Task: estimate the r²SCAN+rVV10 result for the band of the Si-O stretch of OH bonded to Si (mixed with the bend of OH bonded to Si; motion of the slab's own bonds; the highest in wavenumber of 3 such; one mode per cell) at the reacting site after the step O-H* + SiMe3Cl → O-SiMe3* + HCl on a-SiO₂ terminated by OH at an areal density of 4.1 nm⁻² (1.5 nm² cell) (remark: not checked against measurements; one small patch, and a learned potential made the glass; the product may have lower forms).
Answer: infrared intensity per cell for polarization perpendicular to the surface 0.1 km/mol